Simulation summary

Compound & Space group & System & Theory & Remark & Result \\
\hline
nitrogen incorporated in place of oxygen in an amorphous In-Zn-O network (In-to-Zn ratio of 1 to 3) & - & at an O site originally bonded to Zn at 1.93 Å, Zn at 1.96 Å, In at 2.17 Å, Zn at 2.19 Å & HSE & a learned potential made the glass; not checked against measurements, and a related check on crystals missed; the RPA puts such levels lower in energy; one site in one model & (1+/1-) charge transition level below the CBM 0.43 eV \\
H2* → 2 H* on CH2CHCHCH2-precovered Ru(0001) (2.0 CH2CHCHCH2/nm²) & - & 1.02 nm² cell & rev-vdW-DF2 & - & stretched H–H distance of the dissociating bond in the transition state 1.11 angstrom; magnitude of the TS imaginary frequency with the slab atoms held fixed 663 1/cm; net charge on the adsorbate at the saddle point (Bader partitioning) -0.15 e \\
cubic BP & F-43m & 1/6[11-2](111) slip, in the glide set & PBEsol on r2SCAN geometries & not checked against measurements & γ_usf with in-plane atomic positions held fixed and relaxation along the plane normal 2762 mJ/m²; generalized stacking fault energy (GSFE) at the end of the slip path, relaxed only normal to the fault plane 40.7 mJ/m² \\
methylated amorphous SiO2 (a model of SiOCH), with 2.8 Si-CH3 and 1.4 OH per nm², carrying the product of O-H* + Mo(NtBu)2(NMe2)2 → O-Mo(NtBu)2(NMe2)* + HNMe2 & - & reaction Mo(NtBu)2(NMe2)* + H2 → MoH(NtBu)2* + HNMe2, 1.45 nm² cell & HSE06-D3(BJ)//r2SCAN+rVV10 & not checked against measurements; one patch of a glass that a learned potential made; the reference surface relaxed to a lower form; the slab may have a lower form & activation energy from the adsorbed state 1.33 eV; transition-state level, with the zero of energy at the separated reactants 1.25 eV; energy change of reaction from isolated reactants to adsorbed products -0.44 eV; reaction energy from the separated reactants to the separated products 0.64 eV; ΔE_des (gaseous product) 1.08 eV \\